DFT results

When monoclinic La₆CoPtAu₂ (#14) is calculated with r2SCAN, the Vzz at the Co nucleus is -9.49 ×10²¹ V/m², the Co quadrupolar asymmetry parameter ηQ is 0.31, the Co NQCC (absolute value) is 96.3 MHz and the Co NQR frequency ν_NQR (highest line) is 20.4 MHz.